First-principles data

- CaCl2-type VO2 [Pnnm]: PBE+D2 (remark: doubtful: it includes the strain energy of another functional's geometry) E − E(I4/m) -75.07 meV/atom